Relaxed structures from a DFT study of one Ga atom on free-standing monolayer 1H-MoS2 with O in place of both S atoms of one column

They can include metastable forms and reference structures, such as a clean host or a free molecule. Learned potentials proposed many of the starting structures, and made any amorphous part.

A slab (GaMo27O2S52, net moment 1 μB), relaxed in r2SCAN+rVV10:
82
Lattice="14.2758 8.2421 0 -14.2758 8.2421 0 0 0 17" pbc="T T F"
S -1.563 2.708 6.182
S 1.578 2.697 6.177
S -4.749 2.764 6.175
S 4.762 2.76 6.173
S -9.531 5.525 6.173
S -6.345 5.517 6.174
S -3.165 5.49 6.176
S 0.009 5.487 6.173
S 3.176 5.492 6.174
S 6.359 5.516 6.173
S 9.548 5.523 6.173
S -11.161 8.279 6.179
S -7.944 8.266 6.173
S -4.751 8.26 6.173
S -1.579 8.253 6.173
S 1.592 8.253 6.171
S 4.766 8.26 6.173
S 7.957 8.271 6.176
S 11.167 8.275 6.181
S -6.333 11.012 6.171
S -3.149 11.021 6.175
S 0.01 11.013 6.174
S 3.164 11.022 6.173
S 6.344 11.012 6.174
S -1.528 13.802 6.177
S 1.544 13.801 6.179
O 0.015 0.013 6.611
Mo -1.475 0.873 7.717
Mo 1.501 0.879 7.733
Mo 0.02 3.647 7.728
Mo -6.342 3.683 7.729
Mo -3.169 3.656 7.731
Mo 3.172 3.653 7.729
Mo 6.353 3.681 7.725
Mo -11.126 6.445 7.727
Mo -7.938 6.436 7.725
Mo -4.751 6.424 7.726
Mo -1.578 6.413 7.726
Mo 1.59 6.415 7.724
Mo 4.765 6.423 7.724
Mo 7.952 6.435 7.725
Mo 11.146 6.434 7.728
Mo -9.535 9.177 7.729
Mo -6.344 9.177 7.724
Mo -3.161 9.179 7.724
Mo 0.008 9.174 7.725
Mo 3.175 9.18 7.724
Mo 6.355 9.177 7.726
Mo 9.544 9.191 7.731
Mo -4.742 11.932 7.724
Mo -1.56 11.944 7.73
Mo 1.58 11.944 7.73
Mo 4.752 11.932 7.726
Mo 0.008 14.777 7.734
O 0.002 0.02 8.955
S -1.553 2.714 9.282
S 1.582 2.708 9.285
S -4.758 2.768 9.288
S 4.768 2.763 9.281
S -9.529 5.523 9.278
S -6.346 5.52 9.278
S -3.165 5.497 9.278
S 0.011 5.492 9.277
S 3.178 5.498 9.276
S 6.358 5.516 9.276
S 9.543 5.519 9.277
S -11.152 8.275 9.28
S -7.94 8.265 9.279
S -4.752 8.261 9.276
S -1.579 8.253 9.276
S 1.593 8.253 9.277
S 4.764 8.259 9.276
S 7.951 8.267 9.278
S 11.167 8.263 9.282
S -6.332 11.011 9.277
S -3.154 11.016 9.277
S 0.01 11.007 9.282
S 3.168 11.018 9.279
S 6.341 11.011 9.278
S -1.535 13.793 9.286
S 1.552 13.796 9.281
Ga -0.677 0.411 10.829

A slab (GaMo27O2S52, net moment 1 μB), relaxed in r2SCAN+rVV10:
82
Lattice="14.2758 8.2421 0 -14.2758 8.2421 0 0 0 17" pbc="T T F"
S -1.626 2.944 6.912
S -9.439 5.449 6.937
S 3.133 5.436 6.944
S 6.258 5.407 6.93
S -6.291 5.468 6.947
S -3.152 5.737 6.866
S 7.687 8.093 6.86
S 10.858 8.139 6.914
S -10.978 8.176 6.907
S -7.868 8.208 6.936
S 1.569 8.243 6.938
S 4.674 8.188 6.938
S -4.735 8.319 6.939
S -1.553 8.339 6.933
S -9.518 10.929 6.941
S -6.348 10.982 6.937
S 0.029 11.039 6.941
S 3.206 10.964 6.94
S 6.375 10.954 6.947
S -3.133 11.057 6.946
S -4.82 13.698 6.944
S 1.693 13.696 6.917
S 1.604 2.646 6.952
S 0.006 5.511 6.95
S 9.616 10.915 7.008
S -1.497 13.852 6.976
O -13.885 8.037 7.29
Ga -0.734 0.726 8.502
Mo 3.168 3.593 8.5
Mo 0.055 3.67 8.5
Mo -3.128 4.072 8.5
Mo 4.7 6.35 8.5
Mo 7.802 6.325 8.5
Mo -11.004 6.364 8.5
Mo -7.867 6.381 8.5
Mo 1.575 6.409 8.5
Mo -4.738 6.498 8.5
Mo -1.569 6.529 8.5
Mo 9.133 8.894 8.5
Mo -12.499 9.011 8.5
Mo -9.447 9.098 8.5
Mo 3.143 9.136 8.5
Mo 6.246 9.095 8.5
Mo -6.324 9.172 8.5
Mo -3.14 9.23 8.5
Mo 0.02 9.212 8.5
Mo 11.383 9.861 8.5
Mo -7.957 11.851 8.5
Mo -4.769 11.899 8.5
Mo 1.644 11.897 8.5
Mo 4.801 11.868 8.5
Mo 7.963 11.875 8.5
Mo -1.535 11.976 8.5
Mo -3.239 14.599 8.5
Mo 0.235 14.657 8.5
O -13.884 8.036 9.712
S 1.604 2.646 10.049
S 9.615 10.915 9.992
S -1.497 13.852 10.025
S -1.626 2.944 10.089
S -9.438 5.449 10.062
S 3.133 5.436 10.056
S 6.258 5.407 10.07
S -6.291 5.468 10.053
S 0.006 5.512 10.05
S -3.152 5.738 10.134
S 7.687 8.093 10.14
S 10.857 8.139 10.087
S -10.978 8.176 10.093
S -7.867 8.208 10.064
S 1.569 8.243 10.062
S 4.674 8.188 10.062
S -4.735 8.319 10.061
S -1.553 8.339 10.067
S -9.517 10.929 10.059
S -6.348 10.982 10.063
S 0.029 11.039 10.059
S 3.206 10.964 10.06
S 6.375 10.954 10.052
S -3.133 11.056 10.054
S -4.82 13.697 10.056
S 1.693 13.696 10.083

A slab (GaMo27O2S52, net moment 1 μB), relaxed in r2SCAN+rVV10:
82
Lattice="14.2758 8.2421 0 -14.2758 8.2421 0 0 0 17" pbc="T T F"
S 1.575 3.022 6.843
S -1.904 13.52 6.826
S 4.703 2.729 6.948
S -1.553 2.756 6.949
S -6.317 5.426 6.941
S -3.18 5.463 6.941
S 6.297 5.474 6.941
S -0.034 5.596 6.928
S 3.172 5.58 6.937
S -4.842 8.169 6.939
S -1.644 8.235 6.942
S 7.986 8.203 6.949
S 1.575 8.273 6.943
S 4.775 8.257 6.941
S -6.435 10.927 6.941
S -3.316 10.858 6.925
S -0.051 10.946 6.946
S 6.399 10.919 6.937
S 9.561 10.926 6.944
S 3.171 10.982 6.948
S 4.908 13.612 6.874
S -4.884 13.66 6.929
S 1.697 13.733 6.94
S -11.285 8.213 7.002
S -8.014 8.202 6.952
S 11.266 8.191 6.988
O 0.142 0.398 7.313
Mo -1.378 0.963 8.503
Mo 1.508 1.416 8.503
Mo -3.158 3.638 8.502
Mo 6.281 3.636 8.502
Mo -0.006 3.807 8.502
Mo 3.163 3.766 8.502
Mo -7.9 6.344 8.502
Mo -4.771 6.352 8.502
Mo -1.624 6.429 8.502
Mo 4.751 6.442 8.501
Mo 7.882 6.367 8.501
Mo 1.569 6.466 8.501
Mo -9.594 9.148 8.503
Mo -6.425 9.098 8.502
Mo -3.275 9.078 8.501
Mo -0.042 9.141 8.501
Mo 6.389 9.118 8.501
Mo 9.599 9.106 8.501
Mo 3.18 9.165 8.501
Mo -1.752 11.709 8.501
Mo -4.862 11.825 8.501
Mo 4.828 11.841 8.502
Mo 7.97 11.838 8.502
Mo 1.552 11.852 8.502
Ga -0.503 13.925 8.5
Mo 3.445 14.442 8.503
Mo -3.328 14.543 8.501
Mo 1.203 15.547 8.504
O 0.141 0.398 9.692
S -11.285 8.214 10.005
S 11.264 8.191 10.015
S 4.704 2.731 10.057
S -1.554 2.757 10.055
S -6.317 5.426 10.063
S -3.18 5.463 10.063
S 6.297 5.475 10.061
S -0.034 5.597 10.075
S 3.172 5.58 10.066
S -8.014 8.202 10.053
S -4.842 8.169 10.065
S -1.643 8.236 10.061
S 7.986 8.203 10.053
S 1.575 8.274 10.059
S 4.775 8.257 10.061
S -6.434 10.928 10.062
S -3.315 10.859 10.077
S -0.052 10.946 10.056
S 6.399 10.918 10.066
S 9.561 10.925 10.059
S 3.171 10.981 10.054
S 4.909 13.61 10.131
S -4.883 13.66 10.073
S 1.696 13.732 10.065
S 1.575 3.024 10.163
S -1.903 13.52 10.174
